| compound | symmetry | system | functional | remark | result |
|---|---|---|---|---|---|
| cubic BAs | F-43m | Cd at the B position, chemical potentials referenced to the elemental phases | r²SCAN with HSE06 band edges | not converged with the cell's size; not checked against measurements | formation energy with Fermi level in mid gap 3.62 eV; most stable charge with Fermi level in mid gap -1 e |
| adsorbate-free Al (111) facet | - | C atom (in C6MoO5; bonded to O and Mo; one of 5 alike) of reacted Mo(CO)6 (split into C6MoO5 (on Al) and O (on Al)), at a coverage of 0.91/nm² | r²SCAN ΔSCF on r²SCAN+rVV10 geometries | its lab check passed, but had no case like this; other products may be lower | core-level C 1s binding energy (from the Fermi level, calibrated to one measured line) 286.13 eV |
| cubic SiC | F-43m | interstitial F at the core of the 30° Shockley partial dislocation with C core atoms, Burgers vector 1/6⟨112⟩, line along ⟨110⟩, glide plane (111), core structure: glide set, with its core atoms paired along the line, one defect per 12.3 Å of line | HSE06 on r²SCAN geometries | the same calculation in r2SCAN missed its lab check in Si | binding energy to the dislocation (positive if they attract, Fermi level at mid-gap, charge -1 at the core and +1 in the bulk) 3.92 eV; binding energy to the dislocation (positive if they attract, charge +1) 3.45 eV; binding energy to the dislocation (positive if they attract, charge -1) 4.00 eV |
| single Zr adatom at a triangular-microfacet step edge (B step) on the (0001) face of Ru | - | - | r²SCAN+rVV10 | this method missed its lab check on barriers; the program warned about an electronic state; the slab's magnetism may be an artefact | barrier for descending the step by a hop, from its upper edge 0.976 eV; Ehrlich-Schwoebel barrier by a hop (descent saddle less terrace saddle) 0.877 eV; barrier for descending the step by exchange, from its upper edge 0.671 eV; Ehrlich-Schwoebel barrier by exchange (descent saddle less terrace saddle) 0.572 eV |
| interstitial boron impurity just beneath the (100) face of rhodium | - | 1.7 B atoms/nm², lowest-energy site within 2.15 Å below the surface | rev-vdW-DF2 | - | vibrational frequency of B in the fixed host (lowest of three modes) 594 cm⁻¹; vibrational frequency of B in the fixed host (middle of three modes) 622 cm⁻¹; vibrational frequency of B in the fixed host (highest of three modes) 623 cm⁻¹ |
| amorphous In-Ga-Zn oxide (In:Ga:Zn = 1:3:6) | - | O atom (bonded to 1 In, 1 Ga and 1 Zn; 3.85 Å from the defect) at interstitial H (charge -1; as a hydroxyl; nearest metals Zn at 2.4 Å, Ga at 2.4 Å, Ga at 2.6 Å, Ga at 2.8 Å and Zn at 3.1 Å) | HSE06 on r²SCAN geometries | such values missed their lab check; a learned potential made the glass; metals trap two of the electrons, and in HSE06 such forms are almost never as stable as charge +1 | quadrupole coupling C_Q of ¹⁷O 4.85 MHz |
| reactant complex of the gas-phase ligand exchange Al(CH3CH(CH3)O)(CH3)2 + In(CH3)3 → Al(CH3)3 + In(CH3CH(CH3)O)(CH3)2 | - | calculated as a singlet | r²SCAN-D4//ωB97X-D3(BJ) | not checked against measurements | enthalpy at 298 K relative to the separated reactants -60.7 kJ/mol |
| HfZrO4 | Pc | N at the O position next to Sc at the Hf position, polar orthorhombic phase, Hf and Zr in alternate (001) planes, charge +1, spin 1/2, on the O site with 2 Hf and 1 Zr at a mean 2.11 Å, about C1 symmetry, nucleus: O with 2 Hf at 2.12 to 2.29 Å and 2 Zr at 2.16 to 2.19 Å, 2.52 Å from the atom with the most spin | DFT-HSE06 | - | principal ¹⁷O hyperfine value (smallest in size) -3.23 MHz; principal ¹⁷O hyperfine value (middle in size) -3.32 MHz; principal ¹⁷O hyperfine value (largest in size) -11.5 MHz; core-polarization part of the isotropic ¹⁷O hyperfine coupling 1.88 MHz |
| non-polar orthorhombic (Pbcn) HfO2 with Sn on 6.25% of the cation sites | - | clamped to the polar phase's (111) plane at +2% biaxial strain, in its own lowest orientation, one quasi-random Hf30Sn2O64 cell | DFT-r2SCAN | not checked against measurements | shortest edge of the pseudocubic cell 4.998 Å; middle edge of the pseudocubic cell 5.192 Å; longest edge of the pseudocubic cell 5.566 Å |
| amorphous multicomponent oxide with In, Ga and Zn cations in a mole ratio of 3:1:1 | - | In atom (neighbours O at 2.09, 2.09, 2.10, 2.16 and 2.21 Å; nearest metal Zn at 3.09 Å; 4.26 Å from the defect) at an O vacancy with one H 3.0 Å away (charge 0; as H on metal; the missing O was bonded to 2 In, 1 Ga and 1 Zn; the metals nearest to the vacant site are In at 2.0 Å, In at 2.1 Å, In at 2.5 Å, Zn at 2.6 Å and Ga at 3.2 Å) | LAK on r²SCAN geometries | not checked against measurements; a learned potential made the glass; the isotropic part lacks core polarization; this form is never the stable one in HSE06 | isotropic ¹¹⁵In hyperfine coupling 33.8 MHz; principal ¹¹⁵In hyperfine value (smallest in size) 32.1 MHz; principal ¹¹⁵In hyperfine value (middle in size) 32.5 MHz; principal ¹¹⁵In hyperfine value (largest in size) 36.8 MHz |
| gas-phase ion-pair formation e⁻ + IrCp(vtms) → Ir(vtms)⁺ (rearranged) + Cp⁻ + e⁻ | - | vtms: vinyltrimethylsilane | B2GP-PLYP-D3(BJ)//ωB97X-D3(BJ) | not checked against measurements | thermochemical threshold energy at 0 K 8.36 eV |
| amorphous multicomponent oxide with In, Ga and Zn cations in a mole ratio of 2:1:2 | - | O atom (of a hydroxyl; neighbours Zn at 1.97 Å (which has 4 O), In at 2.10 Å (5 O); H at 0.974 Å; 0.97 Å from the defect) at an O vacancy holding two H (charge +2; as one H on metal and a hydroxyl; the missing O was bonded to 3 In and 1 Zn; nearest metals Zn at 1.9 Å, In at 2.1 Å, In at 2.2 Å, Ga at 3.7 Å and In at 3.8 Å) | r²SCAN ΔSCF | a learned potential made the glass; without the cell's charged background, about 0.2 eV higher per unit of positive charge | core-level O 1s binding-energy shift (relative to its element's mean in the defect-free film) 1.86 eV |
| wurtzite GaN | P63mc | Mg on Ga's site next to Mn on Ga's site, charge +1, spin 1, about Cs symmetry, nucleus: Mn with 4 N at 1.76 to 1.82 Å, part of the defect and with the most spin | DFT-HSE06 | - | net spin on the atom (in its Voronoi cell) 2.207 electrons; net s spin on the atom (in its PAW sphere) 0.016 electrons; net p spin on the atom (in its PAW sphere) -0.008 electrons; net d spin on the atom (in its PAW sphere) 2.171 electrons |
| OH adsorbed on Si-terminated Mo3Si(110) precovered with 17.7 O per nm² | - | 1.35 nm² cell | r²SCAN+rVV10//rev-vdW-DF2 | the same calculation in rev-vdW-DF2 missed its lab check on clean surfaces; the surface itself rearranges; the layer rearranges into a lower form than its reference; the layer has a lower arrangement that the search missed; may include a further rebuilding of the surface | formation energy (against H2O(g) and H2(g)) -3.08 eV; change in adsorption energy from the clean surface (positive if weaker) -2.25 eV |
| zero-bias junction of FE ZrO2(001) (Pca2_1) with Ti-terminated TiN(111) on both sides | - | 8 cation planes thick, rock-salt TiN strained to fit the film, abrupt single-domain model, polarization counted from cubic fluorite, with 1/2 O removed and 1/2 F added for each outermost cation at its top interface, polarized toward the top interface | r²SCAN+rVV10 | not checked against measurements; includes any change in the interface's reconstruction | energy change from the stoichiometric interface (relative to O2 and F2 at 0 K, uncorrected) 0.48 eV per O replaced |
| hexagonal Ti | P63/mmc | freestanding 1.78-nm-thick (10-11)-oriented thin film, thickness 16 atomic layers, titanium outermost on each face, cut 0.37 Å above the subsurface layer, 300 K, current flow in the [1-210] direction, resolved by atomic-sphere projection | DFT-r2SCAN | magnetic here, unlike the bulk, perhaps spuriously; functionals differ widely on its moments | share of the ballistic conductance (layer 7 from the top) 6.8 %; share of the ballistic conductance (layer 8 from the top) 6.9 % |
| Nb2O5 in the amorphous state | - | reaction Nb-O + H2S → Nb-SH + H-O of one molecule with one Nb-O bond, a single typical 1.94 Å bond between the attacked Nb (bound to 7 O) and the leaving O (bound to 2 Nb, bond angle 166°) | PBE0-D3(BJ) on r²SCAN+rVV10 geometries | not checked against measurements; a learned potential made the glass; the search is unsure in glasses with a metal | energy of the molecule beside the bond before it reacts (relative to the free gas and the empty glass) 0.32 eV |
| O_i near the a-ZrO2/a-Al2O3 interface | - | inside the amorphous Al2O3 film, 0.9 Å off interface 1, +2 state bonded to 2 aluminum and 1 zirconium, -2 state bonded to 3 aluminum | DFT-HSE06 | one site in one model; a metastable level; not converged with the cell's size; its depth differs with its charge; this method missed its lab check; includes rebonding | vertical level above valence band of amorphous ZrO2 (charge -1 to -2) 3.68 eV; relaxation energy after the vertical transition (charge -1 to -2) 2.34 eV; mass-weighted displacement ΔQ between the charge states (-1/-2) 14.7 amu^½ Å |
| amorphous GaZnO_x (Ga/Zn = 5/1) | - | O atom (bonded to 3 Ga; 3.66 Å from the defect) at an O vacancy (charge +2; the missing O was bonded to 3 Ga; nearest metals Ga at 2.2 Å, Ga at 2.3 Å, Ga at 2.4 Å, Ga at 2.9 Å and Ga at 3.3 Å) | LAK on r²SCAN geometries | such values missed their lab check; a learned potential made the glass | quadrupole coupling C_Q of ¹⁷O 5.64 MHz |
| bare bixbyite Y2O3(111) | - | ligand transfer O* + BF3 → O-BF2* + F*, which hands F to a top Y atom (originally bonded to 5 O), 1.94 nm² cell | r²SCAN+rVV10 | not checked against measurements; the ligand ends on another atom | activation barrier (from the adsorbed state) 0.47 eV; transition-state energy (relative to the separated reactants) -2.47 eV; reverse barrier 0.48 eV |
| amorphous InGaO_x (In/Ga = 3/1) | - | O atom (neighbours In at 2.14 Å (which has 5 O), In at 2.21 Å (5 O), In at 2.27 Å (5 O), In at 2.31 Å (6 O)), quenched structure 6, no defects, broadening of 1 eV, energy axis shifted so the ZnO peak matches experiment | r²SCAN with a full core hole | such values missed their lab check; a learned potential made the glass | onset of the O K-edge absorption (where the cross-section reaches 0.25 Mb) 531.25 eV; centroid of the O K-edge absorption (over 528 to 548 eV) 538.20 eV; peak energy of the O K-edge absorption (1st of 2 peaks) 532.9 eV; peak energy of the O K-edge absorption (2nd of 2 peaks) 537.3 eV |
| baddeleyite-type HfO2 | - | Ba at the Hf position next to Ba at the Hf position, charge -1, spin 1/2, about C1 symmetry, nucleus: Hf with 7 O at 2.01 to 2.28 Å, 2.01 Å from the atom with the most spin | DFT-HSE06 | this charge is never the stable one | net spin on the atom (in its Voronoi cell) -0.019 electrons; net s spin on the atom (in its PAW sphere) -0.001 electrons; net p spin on the atom (in its PAW sphere) -0.001 electrons; net d spin on the atom (in its PAW sphere) -0.019 electrons |
| h-BN | P63/mmc | C at the B position next to a missing B atom, at the measured lattice, charge -2, atom: C with 3 N at 1.28 to 1.43 Å, part of the defect | PBEsol ΔSCF on r²SCAN geometries | such values missed their lab check; less sure, as charge may have moved towards the hole | core-level C 1s binding-energy shift (relative to C on N's site at charge -1) 5.95 eV |
| As_Ga near the Al2O3/In0.5Ga0.5As(001) heterointerface on the cation-terminated face | - | d = 0.6 Å from interface 1 on the In0.5Ga0.5As side, upper In0.5Ga0.5As (001) face with cation termination contacting Al2O3, 2×As + 2×O coordination | DFT-r2SCAN | one site in one model; not converged with the cell's size; the same calculation in HSE06 missed its lab check | transition level above valence band of In0.5Ga0.5As (+2/0) 0.10 eV |
| Co(CO)3(NO)* dissociation to Co(CO)3* and NO* on the Si-terminated CoSi2(111) surface at a precoverage of 8.1 H nm⁻² | - | A = 1.12 nm² | rev-vdW-DF2 | this method missed its lab check on clean surfaces' barriers; counts from the reactant's rearranged layer; the top may be too high, as its layer is in a higher form than the reactant's; the clean surface's value is doubtful; DFT didn't follow the whole path; it binds differently on the clean surface | energy of the transition state less that on the clean surface, both relative to the gas -0.13 eV |
| amorphous GaZnO_x (Ga/Zn = 2/1) | - | Zn atom (bonded to 4 O; 3.54 Å from the defect) at interstitial H (charge +1; as a hydroxyl; nearest metals Zn at 2.3 Å, Ga at 2.4 Å, Ga at 2.9 Å, Zn at 3.0 Å and Ga at 3.1 Å) | LAK on r²SCAN geometries | such values missed their lab check; a learned potential made the glass; includes a lasting rearrangement of the glass | quadrupole coupling C_Q of ⁶⁷Zn 39.1 MHz |
| amorphous multicomponent oxide with In, Ga and Zn cations in a mole ratio of 1:4:1 | - | O atom (neighbours Ga at 1.81 Å (which has 4 O), Zn at 2.03 Å (4 O), In at 2.12 Å (6 O)), quenched structure 6, no defects, broadening of 1 eV, energy axis shifted so the ZnO peak matches experiment | r²SCAN with half a core hole | such values missed their lab check; a learned potential made the glass | onset of the O K-edge absorption (where the cross-section reaches 0.25 Mb) 531.95 eV; centroid of the O K-edge absorption (over 528 to 548 eV) 538.78 eV; peak energy of the O K-edge absorption (1st of 3 peaks) 534.4 eV; peak energy of the O K-edge absorption (2nd of 3 peaks) 537.9 eV; peak energy of the O K-edge absorption (3rd of 3 peaks) 541.4 eV |
| AlH3(N(CH3)3) adsorbed on Al-terminated γ-TiAl(110) precovered with 8.8 CH3 per nm² | - | 1.37 nm² cell | rev-vdW-DF2 | this method missed its lab check on clean surfaces; the surface itself rearranges; the layer rearranges into a lower form than its reference; it may split as it lands; the search may have missed a lower arrangement of the layer; may include a further rebuilding of the surface; the layer is metastable | adsorption energy (negative if bound) -1.46 eV; change in adsorption energy from the clean surface (positive if weaker) 0.44 eV |
| CH3-precovered (7.1 nm⁻²), Al-terminated Al3Ti(110) with adsorbed TiCl4 | - | A = 1.4 nm² | RPBE//rev-vdW-DF2 | the same calculation in rev-vdW-DF2 missed its lab check on clean surfaces; the layer has a lower arrangement that the search missed; the layer is metastable; it binds differently on the clean surface | change in adsorption energy from the clean surface (positive if weaker) 1.22 eV |
| 4H-SiC (space group P6₃mc) with 1.56% of the Si atoms replaced by Mg (7.6×10²⁰ cm⁻³) | - | charge-neutral periodic doping, quasicubic site bonded to 4 carbon atoms, cell fixed to the undoped r2SCAN lattice, dopant site symmetry 3m, no spin-orbit interaction | LAK on r²SCAN geometries | not checked against measurements; another form is close in energy, and other methods may prefer it; one dopant per cell can't show mixed charge states | number of free carriers per dopant in the host's bands 0.00 |
| gas-phase reaction Si(OCH3)4 + HBr → SiBr(OCH3)3 + CH3OH | - | - | ωB97M-V//ωB97X-D3(BJ) | this method missed its lab check on activation energies | activation enthalpy at 298 K (from separated reactants, singlet path) 65.8 kJ/mol |
| AlCl3 on EtCp-precovered (3.0 nm⁻²) Al/Ni-terminated NiAl(110) | - | A = 1.64 nm² | rev-vdW-DF2 | - | net Bader charge on the adsorbate -0.07 e; work function change on adsorption 0.99 eV; highest harmonic wavenumber of the adsorbate 518 cm-1 |